Computed values

Calculations on KTeOF3 (P42/n) with r2SCAN meta-GGA yield a magnetization M of 0.00 μ_B/atom.
Calculations on Na2PdH3 (Immm) with r2SCAN meta-GGA yield a formation energy of -0.31 eV per atom.
Calculations on LaAuSiH (P-3m1, trigonal) with r2SCAN meta-GGA yield an electrical resistivity at 300 K of 47.1 uOhm cm.
With r2SCAN+rVV10, we obtain for the calcium tin fluoride CaSnF<sub>6</sub> (Fm-3m, cubic) (remark: without LO-TO splitting) a top zone-centre optical mode of 636 cm^-1.